Simulation summary

second saddle point on the aqueous H3PO4 pathway breaking the W-N bond of WO2(OH)-NHWO2OH, a cluster model of a surface-oxidised nitride of W, 3 further explicit waters, etchant at 1 mol/L, a path on which the metal first binds the new group; at this point: W-O forms
functional: ωB97M-V/SMD//B3LYP-D4
W-N Wiberg bond order (bond to the leaving group): 0.47
intrinsic atomic orbital charge on the central W: 2.06 e
intrinsic atomic orbital charge on the leaving N: -0.94 e
W-O Wiberg bond order (forming bond): 0.07